C in place of one Mo atom 2.3 Å below the stepped Mo(321) surface, C relaxes off the site | BEEF-vdW on rescaled rev-vdW-DF2 geometries (remark: the same calculation in rev-vdW-DF2 missed its lab check on pure metals; a host atom moved far off its site) | substitutional incorporation energy (C supplied by gaseous CH4 minus 2 H2, displaced Mo going to crystalline Mo): 2.30 eV | impurity segregation energy, E(this site) − E(same site type 4.0 Å deep): -1.59 eV
Si in place of one Ir atom 4.6 Å below the stepped Ir(211) surface | rev-vdW-DF2 (remark: this method missed its lab check on pure metals) | substitution energy E_sub (Si on the Ir site, elemental solid reference states): -0.18 eV
Rh(100) with one Rh atom 3.7 Å below the surface replaced by N, N displaced from the lattice site after relaxation | r2SCAN+rVV10 on rescaled rev-vdW-DF2 geometries (remark: the same calculation in rev-vdW-DF2 missed its lab check on pure metals) | reaction energy of N-for-Rh substitution by NH3 gas, with 3/2 H2(g) and solid Rh as by-products: 3.78 eV
Br_Si in CoSi2(111) (Si termination, depth 4.5 Å) | rev-vdW-DF2 (remark: this method missed its lab check on pure metals; the thin clean slab is slightly more stable with its upper planes slid) | substitution energy of Br for Si (Br referenced to gas-phase HBr minus ½ H2, Si to solid Si): 3.04 eV | impurity segregation energy, E(this site) − E(same site type 6.1 Å deep): -0.02 eV